{"compound": "Co", "system": "thin film exposing the (001) face, ~12 Å thick, outermost Co replaced by Fe", "method": "GGA-PBE", "work function Φ [eV]": 4.71}
{"compound": "α-CsCl", "space_group": "Pm-3m", "system": "(110) surface, 11.5 Å film", "method": "HSE06@PBE", "theoretical minimum direct band gap [eV]": 5.644, "expt.": "bulk CsCl (CsCl type, Pm-3m): band gap = 8.3 eV (mostly low-temperature values)"}